DFT results

| Formula | Symmetry | System | Method | Remark | Result |
|---|---|---|---|---|---|
| aqueous half-reaction [Fe(NH3)3(H2O)3]³⁺ + e⁻ ⇌ [Fe(NH3)3(H2O)3]²⁺ | - | - | LC-ωPBE-D3(BJ)/SMD//B3LYP-D4 with no outer waters and a literature proton hydration energy | the same calculation in ωB97M-V/SMD missed its lab check; the method's mean absolute error on like measurements is 0.44 V | standard-state reduction potential referenced to SHE 1.44 V |
| initially bare Si(100), with buckled dimers (p(2×2)), then modified (added HCl: 5.1 per nm²) | - | recoil ejection of SiHCl from the surface, kick along the outward normal to the group SiHCl as a whole, which has 2 Si-Si bonds to the surface and whose Si lies 1.93 Å below the highest atom, 1.18 nm² cell at 0 K, one trajectory after a recoil of 6.046 eV | r2SCAN molecular dynamics | - | change in SiHCl height from 0 to 291.97 fs 3.5 Å |
| substitutional In impurity at a lattice site 3.9 Å beneath the (100) surface of Pd | - | - | rev-vdW-DF2 | - | signed vertical distance of In above the clean slab's top atoms -3.84 Å; deviation of the indium atom from the regular lattice position 0.04 Å; closest indium–palladium contact distance 2.77 Å; q_Bader(In) 0.82 e; maximum displacement of the host atoms 0.09 Å |
| InGaZnO₄ (amorphous, low density, 5.53 g/cm³) | - | O atom (neighbours Ga at 1.87 Å (which has 4 O), Zn at 2.02 Å (4 O), In at 2.24 Å (6 O), In at 2.50 Å (5 O); 3.08 Å from the defect) at interstitial H (charge -1; as H on metal; nearest metals Zn at 1.8 Å, In at 1.9 Å, Ga at 2.6 Å, Zn at 2.7 Å and Ga at 3.4 Å) | r2SCAN ΔSCF | not checked against measurements; a learned potential made the glass; usually not the lowest form at this charge; without the cell's charged background, about 0.2 eV higher per unit of positive charge | ΔBE(O 1s) relative to the O mean in the defect-free film 0.01 eV |
| the aqueous equilibrium [Zn(H2O)6]²⁺ + C4H4O6²⁻ ⇌ [Zn(C4H4O6)(H2O)5] + H2O | - | ligand, in any protonation state: L-tartrate | r2SCAN-D4/SMD//B3LYP-D4 with 12 explicit outer waters | the same calculation in ωB97M-V/SMD missed its lab check; the method's mean absolute error on like measurements is 1.9 log units | log K for binding at 25 °C 6.6 |
| gas-phase dissociation SiMe2(NH2) → SiMe(NH2) + CH3 | - | - | PBE0-D3(BJ)//ωB97X-D3(BJ) | not checked against measurements | bond dissociation energy at 0 K 2.21 eV |
| SiH₃–GeH₃ + H2O (aqueous Si–Ge cleavage, SiGe cluster model) | - | extra explicit H2O: 3, medium: pure water, path: associative, not the lowest found | r2SCAN-D4/SMD//B3LYP-D4 | this method missed its lab check; rough, as a constrained structure stands in for a saddle; ωB97M-V's barriers for Ge and SiGe are far above those from measured etch rates | activation free energy at 25 °C (largest rise from the reactants or any earlier minimum) 116.0 kJ/mol |
| one Ti atom on freestanding single-layer h-BN with an isolated B monovacancy | - | relaxed adsorption geometry | r2SCAN+rVV10 | this method missed its lab check | out-of-plane distance from the center plane of the sheet 1.17 Å |
| LuSi | Cmcm | 0.2 at.% excess Si | RPBE + transition-state theory with r2SCAN vibrations | the same calculation in r2SCAN missed its lab check on diffusion in compounds; a lower path may exist | activation energy for net-transport (non-tracer) diffusion of Si along the c axis at 300 °C 1.97 eV; log₁₀ of the c-axis Si diffusivity for net mass transport (not the tracer diffusivity) in cm²/s at 100 °C -32.9; log₁₀ of the c-axis Si diffusivity for net mass transport (not the tracer diffusivity) in cm²/s at 300 °C -23.6; log₁₀ of the c-axis Si diffusivity for net mass transport (not the tracer diffusivity) in cm²/s at 400 °C -21.1 |
| amorphous SiO₂ surface with an OH density of 4.1 nm⁻² | - | reaction O-[C4H12NSi]* + WF6 → O-WF5* + [C4H12NSi]F at a full inhibitor layer of bis(dimethylamino)dimethylsilane (bound by SiMe2(NMe2)2 + H* → SiC4H12N* + C2H7N; 2.1 per nm²), less one molecule per cell,, surface cell area 1.45 nm² | r2SCAN+rVV10 | not checked against measurements; one patch of a glass that a learned potential made; the reference layer relaxed to a lower form; the slab has a lower form | TS energy relative to separated reactants 1.52 eV; E_a from the adsorbed state 1.97 eV; ΔE_rxn (separated reactants → adsorbed products) 0.12 eV; energy of the separated products relative to the separated reactants 0.08 eV |
| Ru_3 cluster adsorbed on a freestanding MoS₂ monolayer with a top-side S vacancy concentration of 1/16 | - | most favorable adsorption geometry found, cluster unreacted with the surface | rev-vdW-DF2 | the same calculation in r2SCAN+rVV10 missed its lab check; each separated part has a vacancy of its own | E_b = [n E_adatom/slab − E_cluster/slab − (n − 1) E_slab]/n -0.17 eV; ΔE for detaching one adatom to infinite separation on the surface -0.09 eV |
| overlayer of I atoms on hexagonal MoSi₂(101̄1) (Si termination) | - | supercell area of 1.07 nm² | rev-vdW-DF2 | not checked against measurements; the surface itself rearranges | mean energy of formation per adsorbate from I2(g) at 0.9 per nm² -1.57 eV; mean energy of formation per adsorbate from I2(g) at 1.9 per nm² -1.47 eV; mean energy of formation per adsorbate from I2(g) at 2.8 per nm² -1.40 eV; mean energy of formation per adsorbate from I2(g) at 3.7 per nm² -1.38 eV; mean energy of formation per adsorbate from I2(g) at 4.7 per nm² -1.33 eV; mean energy of formation per adsorbate from I2(g) at 6.6 per nm² -1.22 eV |
| polar o-HfO₂ co-doped on the cation sublattice with In (12.5%) and Ta (12.5%) | - | zero external stress, random alloy modelled by one Hf₂₄In₄Ta₄O₆₄ SQS | DFT (LDA) | - | mean strain-clamped static permittivity, electronic plus ionic 22.0; static dielectric tensor component ε_11 at fixed strain, with 1 along the long axis a 20.0; ε_b at fixed strain (static) 24.3; static dielectric constant parallel to the polarization axis c at constant strain 21.9 |
| a-Si₃N₄ slab terminated by NH₂ (4.3 nm⁻²) and NH (4.3 nm⁻²) | - | reaction N-H* + Mo(NtBu)2(NMe2)2 → N-Mo(NtBu)2(NMe2)* + HNMe2 (Mo(NtBu)2(NMe2)2 = bis(tert-butylimido)bis(dimethylamido)molybdenum) at a full inhibitor layer of acetic acid (bound by AcOH + NH2* → C2H3O2* + NH3; 4.3 per nm²), less one molecule per cell,, surface cell area 1.16 nm², p = 10 Pa | transition-state theory on rev-vdW-DF2//r2SCAN+rVV10 | not checked against measurements; an unconfirmed saddle; its edge-sharing tetrahedra may be unusually reactive; one patch of a glass that a learned potential made; the slab has a lower form; with estimated vibrations | Arrhenius activation energy at 250 °C, relative to the adsorbed state 1.74 eV; common logarithm of the forward reaction rate coefficient (per second, from the adsorbed state) at 250 °C -7.4; base-10 logarithm of the reverse rate coefficient in s⁻¹ at 250 °C 10.0; log10 of the probability of reaction per gas-surface collision at 250 °C -20.2 |
| magnesium aluminate spinel | - | As incorporated on the O sublattice (As_O) | hybrid DFT (HSE06) | a further charge may be stable; not checked against measurements | upper limit of the stable charge-state range 3 e; lowest stable net charge -1 e |
| unsupported 4-cation-layer (101) slab cleaved from ferroelectric o-HfO₂ (Pca21) | - | P ∥ c, 3 H₂O(ads) per face and 1 H⁺ transferred (+ face → − face) per 36 Å² cell | r2SCAN+rVV10 | not checked against measurements | layer-averaged cation Bader charge (cation layer 1, numbered from the positive face of the polarisation) 2.66 e; layer-averaged cation Bader charge (cation layer 2, numbered from the positive face of the polarisation) 2.68 e; layer-averaged cation Bader charge (cation layer 3, numbered from the positive face of the polarisation) 2.67 e; layer-averaged cation Bader charge (cation layer 4, numbered from the positive face of the polarisation) 2.66 e |
| lone Ru adatom at a square-microfaceted A step on Pt(111) | - | - | transition-state theory on r2SCAN+rVV10 with PBEsol's prefactor | this method missed its lab check on barriers; the adatom is metastable, as it's lower once it enters or rearranges the surface; the slab's magnetism may be an artefact; the prefactor is assumed, and may be tenfold off | interlayer mass-transport rate per path, exchange mechanism, downward, at 25 °C 3.4e+08 s⁻¹; interlayer mass-transport rate per path, exchange mechanism, downward, at 100 °C 2.1e+09 s⁻¹; interlayer mass-transport rate per path, exchange mechanism, downward, at 250 °C 1.7e+10 s⁻¹; interlayer mass-transport rate per path, exchange mechanism, downward, at 400 °C 5.2e+10 s⁻¹ |
| gaseous CH3CHF2 | - | name: 1,1-difluoroethane | ωB97M-V//ωB97X-D3(BJ) | - | VIE 12.48 eV; adiabatic ionization energy (AIE) 11.54 eV |
| clean Ir(111) | - | ordered monolayer of the carboxylic acid C19H38O2 (R-COOH → RCOO* + ½ H2, R = octadecyl), 4.49 molecules per square nanometre, with 2 in the computational cell | BEEF-vdW on rev-vdW-DF2 geometries | this kind of calculation missed its lab check; such changes were mostly too negative | work function shift relative to the uncoated surface -1.85 eV |
| cubic Rh (rhodium metal) | Fm3̄m | freestanding 0.66-nm-thick (111)-oriented thin film, 3 atomic planes, ordered array of 8 Cl adatoms per nm² on the upper surface, at 300 K, current flow in the [101̄] direction | RPBE on rescaled r2SCAN geometries | not checked against measurements; the adsorbed atoms are so close that they probably repel and overlap | G_ball/W (ΔE_F = -0.2 eV) 13.7 G₀/nm; G_ball/W (ΔE_F = -0.1 eV) 14.0 G₀/nm; G_ball/W (ΔE_F = +0.1 eV) 12.8 G₀/nm; G_ball/W (ΔE_F = +0.2 eV) 13.1 G₀/nm |
| PbTiO₃ in its perovskite form | - | pseudomorphic (001) layer, equibiaxial strain -1%, crystal symmetry P4mm, pseudocubic axis convention a ≤ b | PBEsol on r2SCAN+rVV10 geometries | not checked against measurements; functionals give different space groups | mean Born dynamical charge of lead in the a direction 3.75 e; average Pb Born charge Z* parallel to b 3.75 e; average Born effective charge of Pb along the c axis 3.48 e; mean Born dynamical charge of titanium in the a direction 6.23 e; average Ti Born charge Z* parallel to b 6.23 e; average Born effective charge of Ti along the c axis 5.56 e |
| the gas-phase dissociation SrMe2 → SrMe + CH3 | - | - | r2SCAN-D4//ωB97X-D3(BJ) | not checked against measurements | bond dissociation energy at 0 K 1.80 eV |
| substrate-free alpha-Ga₂O₃ film (R3̄c corundum) with (011̄2) orientation and 8 layers of cations | - | planes indexed using lattice constants 5.0, 5.0, 13.4 Å, after adsorption of 3 H₂O on each face of the 27 Å² cell | r2SCAN+rVV10 | not checked against measurements | avg. Bader charge of surface H₂O (no cation bonds) 0.00 e |
| HCO adsorbate on Ni(111) | - | - | optB88-vdW//rev-vdW-DF2 | the same calculation in rev-vdW-DF2 missed its lab check | formation energy referenced to gas-phase CH₄, H₂O and H₂ 1.41 eV |